DFT results

With GGA-PBEsol, we obtain for Ga<sub>2</sub>S<sub>2</sub>Te (space group #109) (+1.6% (001) biaxial strain) an ε<sub>⊥</sub> (normal to the (001) plane) of -0.788 %. Calculations on ordered MnSe<sub>0.25</sub>Te<sub>0.75</sub> (space group #99) (+1% (001) biaxial strain) with rev-vdW-DF2 yield an ε<sub>⊥</sub> (normal to the (001) plane) of -0.893 %. With r²SCAN, we obtain for β-tin-type InSb (space group I-4m2) (+0.5% biaxial strain in the (001) plane) an ε<sub>⊥</sub> (normal to the (001) plane) of -0.408 %. Calculations on NiAu<sub>2</sub>O<sub>4</sub> (space group #88) (-0.5% (001) biaxial strain) with GGA-PBE yield an ε<sub>⊥</sub> (normal to the (001) plane) of 0.476 %. With r²SCAN, we obtain for ordered Ba<sub>0.5</sub>Sr<sub>0.5</sub>ZrO<sub>3</sub> (space group #123) (+2% (001) biaxial strain) an ε<sub>⊥</sub> (normal to the (001) plane) of -0.921 %. With DFT-LDA, we obtain for β-In<sub>2</sub>S<sub>3</sub> (-1.5% (001) biaxial strain) an ε<sub>⊥</sub> (normal to the (001) plane) of 2.019 %. With GGA-PBE, we obtain for La<sub>2</sub>O<sub>2</sub>Te (space group #139) (-1% (001) biaxial strain) an ε<sub>⊥</sub> (normal to the (001) plane) of 0.751 %. Calculations on Sr<sub>2</sub>TiNbO<sub>6</sub> (space group #123) (+1.5% (001) biaxial strain) with GGA-PBE yield an ε<sub>⊥</sub> (normal to the (001) plane) of -0.824 %. Calculations on NbTeF<sub>2</sub> (space group #123) (+3.6% (001) biaxial strain) with GGA-PBEsol yield an ε<sub>⊥</sub> (normal to the (001) plane) of -0.556 %. With GGA-PBEsol, we obtain for Be<sub>12</sub>Co (space group #139) (-1% (001) biaxial strain) an ε<sub>⊥</sub> (normal to the (001) plane) of 0.183 %. With GGA-PBE, we obtain for MnCoPd<sub>3</sub>Ni<sub>3</sub> (space group #115) (-3% (001) biaxial strain) an ε<sub>⊥</sub> (normal to the (001) plane) of 3.457 %. With r²SCAN, we obtain for Sr<sub>2</sub>RuTaO<sub>6</sub> (space group #123) (+0.8% (001) biaxial strain) an ε<sub>⊥</sub> (normal to the (001) plane) of -0.332 %. Calculations on Mo<sub>3</sub>P (space group #121) (-0.5% (001) biaxial strain) with GGA-PBE yield an ε<sub>⊥</sub> (normal to the (001) plane) of 0.452 %. Calculations on SrPbTi<sub>2</sub>O<sub>6</sub> (space group #123) (+2% (001) biaxial strain) with r²SCAN yield an ε<sub>⊥</sub> (normal to the (001) plane) of -1.330 %. With GGA-PBEsol, we obtain for HfCoNiSi2 (space group I-4m2) (-1.2% biaxial strain in the (001) plane) an ε<sub>⊥</sub> (normal to the (001) plane) of 1.196 %. With DFT-LDA, we obtain for Ga3AsSb2 (space group I-4m2) (+3% biaxial strain in the (001) plane) an ε<sub>⊥</sub> (normal to the (001) plane) of -2.981 %.